Formula  Symmetry  System  Functional  Calculated VBM–CBM gap [eV]
AlIn3S8  Cm  -  rVV10  0.68
Cd$_3$Se$_2$Te$_3$Zn$_2$  R3m  ε$_{biax}$ = +1.5% in the (0001) plane  WC  0.26
BaGa$_2$Pt$_2$Sn$_4$Sr  Amm2  -  PBEsol  0.00
monoclinic LuNbS₄  C2/c, #15  -  B3LYP+SOC  1.45
GeOS  Cm  -  DD-RSH-CAM+SOC  2.66
AgAl$_3$Ti$_4$  I4/mmm  at the lattice parameters of Sc$_4$AgAl$_3$  r2SCAN+D3(BJ)-ATM  0.00
carbon diselenide  Cmce  -  HISS  3.44
YInSc2Te2  P4mm  -  HISS+SOC  0.00